Task: estimate the SCAN result for LaCeIr2Ga6 (Amm2) (remark: doubtful: it includes the strain energy of another functional's geometry).
Answer: alloy formation enthalpy from the I4mm parent compounds CeIrGa3 and LaIrGa3 6.139 meV per atom